## ThTe₂ [P3̄m1]
r²SCAN+rVV10 results
magnetic moment: 0.00 μ_B/atom